Calculated properties

Q: What does r2SCAN+SOC give for Cu3Pt2 (space group No. 84)?
A: The density of states within about 0.4 eV of the Fermi energy is 0.587 states/eV per atom.

Q: What does PBEsol give for Cr2CoC (space group Pnma)?
A: The V/N is 9.2 Å^3/atom.

Task: estimate the BEEF-vdW result for Zn2Ag10AsP (space group No. 139).
Answer: V/N 19.2 Å^3/atom

Q: What does vdW-DF-cx give for the (110) surface of Heusler NbNi2Ga (space group Fm-3m) (4.2 Å film) (remark: doubtful: it includes the strain energy of another functional's geometry)?
A: The surface energy is 2.32 J m⁻².

Task: estimate the r²SCAN result for Ag3MgCa4 (space group No. 123).
Answer: unit cell dimension a 5.259 Å and lattice parameter c 7.627 Å

In the lab, FeGe2 (I4/mcm) shows a = 5.909, c = 4.955 Å (CuAl2 type, neutron diffraction).
Task: estimate the r²SCAN result for FeGe2 (space group No. 140).
Answer: unit cell dimension a 5.923 Å and lattice parameter c 4.910 Å

Task: estimate the r²SCAN result for a neutral W-site vacancy in CuWTi2 (space group No. 123) (supercell of 32 atoms).
Answer: density of states within about 0.4 eV of the Fermi energy 1.000 states/eV per atom

Task: estimate the r²SCAN result for the (010) surface of Pd3CuZn (space group Cmcm) (8.3 Å film).
Answer: mean NN distance 2.564 Å, vertical distance between the film's topmost and bottommost nuclei 6.272 Å and shortest interatomic contact 2.554 Å

Q: What does HISS give for the (100) surface of AgZnVO4 (space group I-4) (7.6 Å film)?
A: The calculated energy band gap is 4.58 eV.

Task: estimate the r²SCAN result for Rh4As4Te3Se (space group R3).
Answer: calculated energy band gap 0.53 eV

Q: What does HSE06 give for the (10-10) facet of NbTaN2 (space group No. 189) (5.9 Å thick film)?
A: The E_vac − EF is 4.39 eV.

Q: What does r²SCAN give for the (11-20) surface of Mg2B (space group P-3m1) (9.4 Å film)?
A: The surface energy is 1.25 J m⁻².

Q: What does r²SCAN give for ScMgSe2 (space group No. 164)?
A: The unit cell dimension a is 3.859 Å and the lattice parameter c is 19.03 Å.

Task: estimate the r²SCAN result for an As substitutional on Sb in TlCs2Sb (space group No. 44) (1 out of 9).
Answer: substitutional energy 0.14 eV

Q: What does r2SCAN+D3(BJ) give for W2Se3Te (space group P-6m2)?
A: The unit cell dimension a is 3.351 Å and the lattice parameter c is 26.73 Å.

Q: What does vdW-DF-C09 give for Nb2TaSr4LiO12 (space group No. 139) (remark: doubtful: it includes the strain energy of another functional's geometry)?
A: The ΔHf is -3.22 eV atom⁻¹.

Q: What does LDA give for Cl substituting for Se (site 2 of 3) in Sn2GeS3Se3 (space group P3m1) (1 in 12)?
A: The substitutional energy is -1.40 eV.

Q: What does r²SCAN give for an Au substitutional on Ni in CuNiCoTi (space group No. 47) (1 out of 8)?
A: The substitutional energy is 0.89 eV.

Task: estimate the MACE-MPA-0 (machine-learned potential) result for Y3NiIn2Ga3 (space group P-62m).
Answer: ΔHf -0.53 eV atom⁻¹

Task: estimate the HSE03 result for the (101) facet of CoLaSb2 (space group No. 129) (4.0 Å thick film) (remark: doubtful).
Answer: E_vac − EF 4.25 eV

Q: What does PBEsol give for the (110) facet of Co2Ge3O8 (space group No. 12) (14.7 Å thick film)?
A: The surface energy is 1.08 J m⁻².

Task: estimate the LDA result for the (010) facet of Al2GaCuRh2Hf3 (space group No. 38) (6.2 Å thick film) (remark: doubtful).
Answer: density of states within about 0.2 eV of the Fermi energy 0.885 states/eV per atom

Task: estimate the r2SCAN+rVV10 result for a neutral In vacancy in In2Ga3P5 (space group I-4m2) (30-atom cell, from the pure elements).
Answer: energy of formation 4.30 eV

Task: estimate the rMGGAC result for the (100) facet of IrNb2Si2 (space group No. 127) (6.1 Å thick film).
Answer: calculated energy band gap 0.00 eV